DFT results

compound	symmetry	system	functional	result
Fe3CrNb2	No. 194	Sc dopant on a Nb site, 1 out of 12	PBEsol+DMFT	max. long-lived d moment (PM state) 0.795 μB; largest instantaneous d-electron local moment 2.145 μB
TiSi2-type Al2Ru	-	-	PBEsol+DMFT	max. long-lived d moment (PM state) 0.000 μB; largest instantaneous d-electron local moment 1.405 μB
Al2Ir3Mn	No. 123	-	PBEsol+DMFT	max. long-lived d moment (PM state) 3.763 μB; largest instantaneous d-electron local moment 3.898 μB
stannite SnCdCu2Se4	No. 121	Co dopant on a Cu site, 1 out of 8	PBEsol+DMFT	max. long-lived d moment (PM state) 1.920 μB; largest instantaneous d-electron local moment 1.986 μB
AuPtTi	No. 129	-	PBEsol+DMFT	max. long-lived d moment (PM state) 0.107 μB; largest instantaneous d-electron local moment 1.571 μB; QP mass enhancement 1.120
MnRuNiAl	F-43m	Fe substituting for Ru, 1 in 8	PBEsol+DMFT	max. long-lived d moment (PM state) 3.364 μB; largest instantaneous d-electron local moment 3.570 μB
cubic perovskite NbBaO3	No. 221	Hf dopant on a Nb site, 1 out of 8	PBEsol+DMFT	max. long-lived d moment (PM state) 0.261 μB; largest instantaneous d-electron local moment 1.506 μB
CrFe4Ir	F-43m	-	PBEsol+DMFT	max. long-lived d moment (PM state) 3.554 μB; largest instantaneous d-electron local moment 3.819 μB
Co3IrRu	No. 44	-	PBEsol+DMFT	max. long-lived d moment (PM state) 0.422 μB; largest instantaneous d-electron local moment 1.564 μB; QP mass enhancement 1.585
hexagonal Ni3N	-	P dopant on a N site, x_P = 16.7%	PBEsol+DMFT	max. long-lived d moment (PM state) 0.102 μB; largest instantaneous d-electron local moment 1.078 μB
Al3CoRhIr	No. 99	Ag dopant on an Ir site, 1 out of 4	PBEsol+DMFT	max. long-lived d moment (PM state) 0.364 μB; largest instantaneous d-electron local moment 1.362 μB
NiSiP2	No. 156	Sn dopant on a Si site, x_Sn = 25%	PBEsol+DMFT	max. long-lived d moment (PM state) 0.083 μB; largest instantaneous d-electron local moment 1.020 μB
AlFeMnTi (110)	No. 216	slab thickness = 4.1 Å	PBEsol+DMFT	max. long-lived d moment (PM state) 2.391 μB; largest instantaneous d-electron local moment 2.857 μB
AgPdF4	No. 14	neutral Pd-on-Ag antisite defect, 24-site supercell	PBEsol+DMFT	max. long-lived d moment (PM state) 1.840 μB; largest instantaneous d-electron local moment 1.883 μB
Y2Fe2CSn2	C2/m	(010) surface, 6.1 Å film	PBEsol+DMFT	max. long-lived d moment (PM state) 1.251 μB; largest instantaneous d-electron local moment 2.015 μB; QP mass enhancement 2.356
Pd3V	No. 221	-	PBEsol+DMFT	max. long-lived d moment (PM state) 1.631 μB; largest instantaneous d-electron local moment 2.384 μB